DFT results

compound & symmetry & functional & volume [Å³/atom] \\
\hline
Na3CuSe2 & R-3c & r²SCAN & 24.9 \\